We ran TM on ordered Ba0.5Sr0.5PtGa (No. 164) (remark: doubtful: it includes the strain energy of another functional's geometry) and found that its formation energy is -0.7 eV/atom. When BaTiPt (P4/nmm) is calculated with HSE06 (remark: doubtful: it includes the strain energy of another functional's geometry), the formation energy is -0.6 eV/atom. We ran r2SCAN+SOC on Pd2Pt2Sn (No. 12) (remark: doubtful: it includes the strain energy of another functional's geometry) and found that its formation energy is -0.3 eV/atom. We ran HSE06 on Ge2HfO8Sn (No. 65) and found that its formation energy is -2.1 eV/atom. We ran MACE-MPA-0 (machine-learned potential) on zinc tin antimonide (No. 122) and found that its formation energy is -0.1 eV/atom. When CaMgN3Nb (No. 5) is calculated with TPSS, the formation energy is -1.1 eV/atom. We ran HSE06 on BaP3 (No. 12) and found that its formation energy is -0.8 eV/atom. When CaITeTl (No. 160) is calculated with MACE-MPA-0 (machine-learned potential) (remark: doubtful: it includes the strain energy of another functional's geometry), the formation energy is -1.2 eV/atom. We ran HSE06 on Co4IrPt (No. 164) (remark: doubtful: it includes the strain energy of another functional's geometry) and found that its formation energy is -0.1 eV/atom. We ran TPSS on As4Bi3Pt4Sb (No. 146) (remark: doubtful: it includes the strain energy of another functional's geometry) and found that its formation energy is -0.3 eV/atom. When La2Ni2Ga (C2/c) is calculated with r2SCAN+rVV10, the formation energy is -0.5 eV/atom. We ran r2SCAN+D3(BJ)-ATM on Ag5SeTe2 (No. 15) and found that its formation energy is 0.0 eV/atom. When GeNi3Pd3Si2 (No. 189) is calculated with PBEsol, the formation energy is -0.6 eV/atom. When La3Sn2Tl4 (No. 12) is calculated with TM, the formation energy is -0.5 eV/atom. When BiSn4Te5 (No. 87) is calculated with BEEF-vdW (remark: doubtful: it includes the strain energy of another functional's geometry), the formation energy is -0.2 eV/atom. We ran mBEEF on Br3CsPd (No. 12) (remark: doubtful: it includes the strain energy of another functional's geometry) and found that its formation energy is -1.2 eV/atom.